First-principles data

## SrFeBP2O8(OH)2 in C2/c
r2SCAN+U results
E_above_hull: 0.0 meV atom⁻¹
density ρ: 3.48 g/cm3

## Ba3Br4F4Pb in No. 99
r2SCAN+rVV10 results
E_above_hull: 10 meV atom⁻¹
E_coh: 4.67 eV/atom
density ρ: 5.82 g/cm3
ΔEf with SOC: -3.038 eV/atom